We ran PET-OMat-S (machine-learned potential) on RuAg6Pd2 in Immm, no. 71 and found that its ΔEf is 0.19 eV per atom.

When Zr2TiCo3Cu6 in Cmcm, no. 63 is calculated with DFT-HSE06 (remark: doubtful: it includes the strain energy of another functional's geometry), the ΔEf is 0.03 eV per atom.

We ran DFT-r2SCAN on CdInSbTe in R3m, no. 160 and found that its calculated energy band gap is 0.46 eV.

When Ru2IrCo3Ni2 in Pmmm (-0.75% biaxial strain in the (001) plane) is calculated with PET-OMat-S (machine-learned potential), the strain energy Es is 1.410 meV per atom and the ⟨σ∥⟩ (tension positive) is -2.519 GPa.

When ScAg2InS4 in P2/m, no. 10 is calculated with DFT-HSE06, the onset of the high-absorption region (α ≥ 10/μm) is 3.485 eV, the reflectance at 589 nm is 18.71 %, the refractive index at 589 nm is 2.525, the extinction coefficient at 589 nm is 0.000, the refractive index at 193 nm is 2.296 and the extinction coefficient at 193 nm is 1.705.

We ran DFT-HSE06 on CdAlNO in Pmc2_1, no. 26 and found that its calculated min. direct gap is 2.734 eV and its reciprocal of the direction-averaged inverse hole effective mass is 1.024 mₑ.

We ran EV93 on InNbP2O8 in C2/m and found that its optical transition energy (median) is 6.317 eV.

We ran PET-OMat-S (machine-learned potential) on FeNi2Co2Pt4 in Cm, no. 8 and found that its bulk modulus K is 98 GPa.

When NbRuCoGa in F-43m, no. 216 is calculated with PET-OMat-S (machine-learned potential), the longitudinal acoustic velocity (polycrystalline average) is 5.467 km s⁻¹, the polycrystalline transverse sound velocity is 2.550 km s⁻¹ and the Debye temperature derived from elastic moduli is 352.4 K.

When LaAuSe in P4/nmm, no. 129 is calculated with DFT-HSE06 (remark: doubtful: it includes the strain energy of another functional's geometry), the ΔEf is -1.28 eV per atom.

We ran SevenNet-l3i5 (machine-learned potential) on Nb3CuFe2 in P4/mmm, no. 123 (remark: doubtful: it relaxed to a cell whose proportions differ from the given one's by over 8%) and found that its volume per atom is 14.9 Å³ per atom.

We ran PET-MAD-S 1.6 (machine-learned potential) on CsCdAlP2 in C2/m, no. 12 and found that its bulk modulus K is 31 GPa.

When Ti3GaN2 in P63/mmc (at 7.5 GPa) is calculated with HISS, the electronic DOS in a window of about ±0.4 eV centered on the Fermi energy is 0.360 states/eV per atom.

We ran DFT-HSE06 on 6H-Ba4Ta2O9 in P6_3/m, no. 176 (-1.2% [1-100] uniaxial strain) and found that its calculated min. direct gap is 5.589 eV.

We ran DFT-PBEsol on CuGa2PS2 in I-4m2, no. 119 (+4.5% [001] uniaxial strain, lateral dimensions fixed) and found that its reciprocal of the direction-averaged inverse hole effective mass is 0.216 mₑ.

We ran MS-B86bl on POF in P2_1, no. 4 (remark: doubtful) and found that its reciprocal of the direction-averaged inverse hole effective mass is 1.175 mₑ.